Simulation summary

At the LAK on r²SCAN geometries level, an O atom (bonded to 1 In and 3 Zn; 3.21 Å from the defect) at an O vacancy holding one H (charge -1; as H on metal; the missing O was bonded to 1 In and 3 Zn; nearest metals In at 1.6 Å, Zn at 2.0 Å, Zn at 2.0 Å, Zn at 2.2 Å and Zn at 3.1 Å) in amorphous phase of In-Ga-Zn-O with 2:1:3 cation stoichiometry (remark: such values missed their lab check; a learned potential made the glass; it may ionize in a larger cell; metals trap two of the electrons, and in HSE06 such forms are almost never as stable as charge +1) shows a nuclear quadrupole coupling constant C_Q of ¹⁷O of 2.38 MHz.
According to DFT (r2SCAN), an O atom (bonded to 3 Ga; 3.33 Å from the defect) at interstitial H (charge -1; as H on metal; nearest metals Ga at 1.6 Å, Ga at 1.8 Å, Zn at 2.8 Å, Ga at 3.1 Å and In at 3.2 Å) in amorphous phase of In-Ga-Zn-O with 1:4:1 cation stoichiometry (remark: such values missed their lab check; a learned potential made the glass; usually not the lowest form at this charge) has a nuclear quadrupole coupling constant C_Q of ¹⁷O of 5.17 MHz and an electric-field-gradient (EFG) asymmetry η of 0.22.
At the HSE06 on r²SCAN geometries level, an O atom (bonded to 2 In, 1 Ga and 1 Zn; 2.82 Å from the defect) at an O vacancy holding one H (charge -1; as H on metal; the missing O was bonded to 1 In, 1 Ga and 1 Zn; nearest metals Zn at 1.7 Å, In at 1.9 Å, Ga at 2.3 Å, Ga at 2.6 Å and Ga at 3.1 Å) in InGaZnO4 in the amorphous phase (remark: such values missed their lab check; a learned potential made the glass; it may ionize in a larger cell; metals trap two of the electrons, and in HSE06 such forms are almost never as stable as charge +1) shows a nuclear quadrupole coupling constant C_Q of ¹⁷O of 3.77 MHz.
At the LAK on r²SCAN geometries level, an O atom (bonded to 1 In, 1 Ga and 1 Zn; 2.60 Å from the defect) at interstitial H (charge +1; as a hydroxyl; nearest metals Ga at 2.6 Å, Ga at 2.6 Å, In at 2.7 Å, Zn at 2.8 Å and Ga at 2.8 Å) in amorphous phase of In-Ga-Zn-O with 2:3:1 cation stoichiometry (remark: such values missed their lab check; a learned potential made the glass; includes a lasting rearrangement of the glass) shows a nuclear quadrupole coupling constant C_Q of ¹⁷O of 3.91 MHz.
At the LAK on r²SCAN geometries level, an O atom (bonded to 2 Ga and 1 Zn; 2.69 Å from the defect) at interstitial H (charge -1; as H on metal; nearest metals Ga at 1.5 Å, Ga at 2.5 Å, Ga at 2.8 Å, Ga at 3.0 Å and Ga at 3.1 Å) in amorphous Ga-Zn oxide (Ga:Zn = 2:1) (remark: such values missed their lab check; a learned potential made the glass; usually not the lowest form at this charge) shows a nuclear quadrupole coupling constant C_Q of ¹⁷O of 4.53 MHz.
According to HSE06 on r²SCAN geometries, an O atom (bonded to 3 Ga; 3.01 Å from the defect) at an O vacancy (charge 0; the missing O was bonded to 3 Ga; nearest metals Ga at 1.4 Å, Ga at 1.5 Å, Ga at 2.8 Å, Ga at 3.2 Å and Ga at 3.3 Å) in amorphous Ga2O3 (remark: such values missed their lab check; a learned potential made the glass) has a nuclear quadrupole coupling constant C_Q of ¹⁷O of 4.46 MHz.
At the DFT (r2SCAN) level, an O atom (bonded to 2 Ga and 1 Zn; to 3 Ga without the defect; 2.60 Å from the defect) at an O vacancy with one H 2.4 Å away (charge -1; as H on metal; the missing O was bonded to 3 Ga; the metals nearest to the vacant site are Ga at 1.4 Å, Zn at 2.0 Å, Ga at 2.3 Å, Zn at 3.0 Å and Ga at 3.2 Å) in amorphous phase of In-Ga-Zn-O with 1:2:1 cation stoichiometry (remark: such values missed their lab check; a learned potential made the glass; metals trap two of the electrons, and in HSE06 such forms are almost never as stable as charge +1) shows a nuclear quadrupole coupling constant C_Q of ¹⁷O of 4.42 MHz and an electric-field-gradient (EFG) asymmetry η of 0.19.
According to HSE06 on r²SCAN geometries, an O atom (bonded to 3 In and 1 Zn; to 2 In and 2 Zn without the defect; 2.44 Å from the defect) at an O vacancy holding one H (charge +1; as H on metal; the missing O was bonded to 2 In and 2 Zn; nearest metals Zn at 1.8 Å, Zn at 2.0 Å, In at 2.1 Å, In at 3.0 Å and In at 3.7 Å) in amorphous oxide of In and Zn in the atomic ratio 2:1 (remark: such values missed their lab check; a learned potential made the glass; includes a lasting rearrangement of the glass) has a nuclear quadrupole coupling constant C_Q of ¹⁷O of -2.61 MHz.
According to DFT (r2SCAN), an O atom (bonded to 2 In and 1 Ga; to 2 In and 2 Ga without the defect; 3.08 Å from the defect) at an O vacancy holding one H (charge -1; as H on metal; the missing O was bonded to 1 In, 2 Ga and 1 Zn; nearest metals Ga at 1.8 Å, In at 1.9 Å, Ga at 2.3 Å, Zn at 2.3 Å and Ga at 3.5 Å) in amorphous phase of In-Ga-Zn-O with 3:2:1 cation stoichiometry (remark: such values missed their lab check; a learned potential made the glass; metals trap two of the electrons, and in HSE06 such forms are almost never as stable as charge +1) has a nuclear quadrupole coupling constant C_Q of ¹⁷O of 1.60 MHz and an electric-field-gradient (EFG) asymmetry η of 0.42.
At the LAK on r²SCAN geometries level, an O atom (bonded to 2 In and 1 Ga; 3.10 Å from the defect) at an O vacancy holding one H (charge +1; as H on metal; the missing O was bonded to 4 In; nearest metals In at 2.0 Å, In at 2.0 Å, In at 2.3 Å, In at 3.6 Å and In at 3.6 Å) in amorphous In-Ga-Zn oxide (In:Ga:Zn = 5:1:3) (remark: such values missed their lab check; a learned potential made the glass) shows a nuclear quadrupole coupling constant C_Q of ¹⁷O of 5.31 MHz.
At the LAK on r²SCAN geometries level, an O atom (bonded to 3 Ga; 3.36 Å from the defect) at an O vacancy with one H 2.9 Å away (charge -1; as H on metal; the missing O was bonded to 3 Ga; the metals nearest to the vacant site are Ga at 1.6 Å, Ga at 1.6 Å, Ga at 2.1 Å, Ga at 3.4 Å and Ga at 3.4 Å) in amorphous oxide of Ga and Zn in the atomic ratio 5:1 (remark: such values missed their lab check; a learned potential made the glass; metals trap two of the electrons) shows a nuclear quadrupole coupling constant C_Q of ¹⁷O of 4.58 MHz.
At the DFT (r2SCAN) level, an O atom (bonded to 3 In and 1 Zn; 3.07 Å from the defect) at interstitial H (charge -1; as H on metal; nearest metals In at 1.9 Å, In at 2.0 Å, In at 2.8 Å, Zn at 3.0 Å and In at 3.2 Å) in amorphous oxide of In and Zn in the atomic ratio 5:1 (remark: such values missed their lab check; a learned potential made the glass; usually not the lowest form at this charge; includes a lasting rearrangement of the glass) shows a nuclear quadrupole coupling constant C_Q of ¹⁷O of 3.95 MHz and an electric-field-gradient (EFG) asymmetry η of 0.13.